MACE-MPA-0 (machine-learned potential) gives YMnAs2 [P4/nmm] a volume of 19.0 Å³/atom.
TPSS gives Li4V2MoWO8 [P-1] (remark: doubtful: it includes the strain energy of another functional's geometry) an energy of mixing from Li2VMoO4 and Li2VWO4 in the C2/m structure of -1.882 meV/atom.